First-principles data

Within r2SCAN+rVV10, Ba5O4(OH)2 [P-3m1] is found to have a heat of formation of -2.46 eV per atom.
Within r2SCAN+rVV10, HfNp3Rb4S8 [R-3m] is found to have a heat of formation of -1.85 eV per atom.
Measurements on BaCO3 (Pnma) find a formation enthalpy of -1216 kJ/mol (298 K). Within DFT-r2SCAN, monoclinic BaCO3 is found to have a heat of formation of -2.44 eV per atom.
YbB4O7 [Pmn2_1] was studied in DFT-r2SCAN, where its heat of formation equals -2.76 eV per atom.
GaLaCs2Cl6 [Fm-3m] was studied in r2SCAN+rVV10, where its heat of formation equals -2.21 eV per atom.
Rb4As3 [Cmcm] was studied in r2SCAN+rVV10, where its heat of formation equals -0.55 eV per atom.
Al2Ra2O5 [Ima2] was studied in DFT-r2SCAN, where its heat of formation equals -2.93 eV per atom.
Within DFT-r2SCAN, BiGa5In5 [P-6m2] is found to have a heat of formation of 0.09 eV per atom.
Within DFT-r2SCAN, K2UB2O7 [C2/c] is found to have a heat of formation of -2.80 eV per atom.
GaZnSc4 [P2_1/m] was studied in DFT-r2SCAN, where its heat of formation equals -0.41 eV per atom.
ZnIrRuGe [F-43m] was studied in DFT-r2SCAN, where its heat of formation equals -0.25 eV per atom.
ReRb2I2Br4 [I4/m] was studied in r2SCAN+rVV10, where its heat of formation equals -1.08 eV per atom.
Within r2SCAN+rVV10, InScSr2Te5 [Cmc2_1] is found to have a heat of formation of -1.41 eV per atom.
AuCa3Sr [Pm-3m] was studied in DFT-r2SCAN, where its heat of formation equals -0.37 eV per atom.
TaSr3NaS6 [R-3c] was studied in DFT-r2SCAN, where its heat of formation equals -1.92 eV per atom.
Within r2SCAN+rVV10, C4H12B10O4 [P-1] is found to have a heat of formation of -0.39 eV per atom.
YO2H2Br [P2_1/m] was studied in r2SCAN+rVV10, where its heat of formation equals -2.23 eV per atom.
Within r2SCAN+rVV10, Ba2Cu2ThTe5 [C2/m] is found to have a heat of formation of -1.32 eV per atom.
Zn2PdMgSr [Imm2] was studied in DFT-r2SCAN, where its heat of formation equals -0.39 eV per atom.
RhAgTl2F6 [Fm-3m] was studied in DFT-r2SCAN, where its heat of formation equals -1.80 eV per atom.
C8H6IN3 [Pna2_1] was studied in r2SCAN+rVV10, where its heat of formation equals 0.12 eV per atom.
Within DFT-r2SCAN, Ni4SrB4 [P4_2/n] is found to have a heat of formation of -0.28 eV per atom.
Within r2SCAN+rVV10, BaK6Cl8 [Fm-3m] is found to have a heat of formation of -2.39 eV per atom.
GaF3·3H2O [R3m] was studied in r2SCAN+rVV10, where its heat of formation equals -1.67 eV per atom.